DFT results

1. GaV3O9 in C2/c: r²SCAN+U magnetization M 0.00 μ_B/atom
2. ordered RuSe0.5S1.5 in P2_1: r2SCAN meta-GGA magnetization M 0.00 μ_B/atom
3. SrHf4N5 in I4/m: r2SCAN meta-GGA magnetization M 0.00 μ_B/atom
4. K2ReF8 in Pnma: r²SCAN+rVV10 (remark: the magnetic order is undecided) magnetization M 0.09 μ_B/atom
5. Mg7CdGa16Te16Se16 in C2: HSEsol magnetization M 0.00 μ_B/atom
6. Mo2BC in Cmcm: r2SCAN meta-GGA magnetization M 0.00 μ_B/atom
7. olivine-type Mg2SiS4 in Pnma: r²SCAN+rVV10 magnetization M 0.00 μ_B/atom
8. Ba2CaMoO6 in Fm-3m: r²SCAN+rVV10 magnetization M 0.00 μ_B/atom
9. Sr4SnN4 in P-1: HSE06 hybrid DFT magnetization M 0.00 μ_B/atom
10. BiCdSe2Br in Pnma: r²SCAN+rVV10 magnetization M 0.00 μ_B/atom
11. orthorhombic YbCoO3: r2SCAN meta-GGA (remark: the magnetic order is undecided) magnetization M 0.20 μ_B/atom
12. MgTiRh in P4/nmm: r²SCAN+rVV10 magnetization M 0.00 μ_B/atom
13. HfPtGa in P-62c: r2SCAN meta-GGA magnetization M 0.00 μ_B/atom
14. rhombohedral BaCN2: r2SCAN meta-GGA magnetization M 0.00 μ_B/atom
15. Cu2SiS3 in Cmc21: HSE06 hybrid DFT magnetization M 0.00 μ_B/atom
16. Nb5In in C2/m: r2SCAN meta-GGA magnetization M 0.00 μ_B/atom
17. La2Pt4ZnSi3 in P-4m2: r²SCAN+rVV10 magnetization M 0.00 μ_B/atom
18. Ca3SnTe4 in R-3m: r2SCAN meta-GGA magnetization M 0.00 μ_B/atom
19. Mg15PbB144N16 in R3m: r2SCAN meta-GGA magnetization M 0.00 μ_B/atom
20. Ca2PO3N in Pnma: r²SCAN+rVV10 magnetization M 0.00 μ_B/atom
21. Ba16CdMn7I48 in P-1: r²SCAN+U+rVV10 (remark: the magnetic order is undecided) magnetization M 0.07 μ_B/atom
22. Ti2Ni2Sn in P42/mnm: r2SCAN meta-GGA magnetization M 0.00 μ_B/atom
23. Sc5C in R-3m: r²SCAN+rVV10 (remark: the magnetic order is undecided) magnetization M 0.39 μ_B/atom
24. Nb13Pt3 in Amm2: r2SCAN meta-GGA magnetization M 0.00 μ_B/atom